Calculations on orthorhombic ScPb$_2$NbO$_6$ [Amm2, #38] ((001) biaxial strain, ε = -1.5%) with DFT-PBEsol (remark: doubtful) yield a mean electron effective mass of 0.99 electron masses. With DFT-PBE, we obtain for orthorhombic Li$_2$AgCl$_3$ [Immm, #71] a mean electron effective mass of 0.44 electron masses. Calculations on K2Sn2Se5 [C2/c] with mBJ yield a mean electron effective mass of 0.63 electron masses. With AM05, we obtain for SrAg2ZrSe4 [Cmm2] a mean electron effective mass of 0.39 electron masses. With DFT-PBEsol, we obtain for monoclinic Hf$_3$Si$_3$N$_8$ [C2, #5] a mean electron effective mass of 0.63 electron masses. With DFT-PBE, we obtain for rhombohedral InGa$_3$B$_4$O$_{12}$ [R32, #155] a mean electron effective mass of 0.44 electron masses. Calculations on h-BN [P6$_3$/mmc, #194] ((0001) biaxial strain, ε = -1%) with DFT (r2SCAN) yield a mean electron effective mass of 0.55 electron masses. Calculations on Pb2ZrTiO6 [P4mm] (-3% biaxial strain in the (100) plane) with DFT-PBE (remark: doubtful) yield a mean electron effective mass of 0.43 electron masses.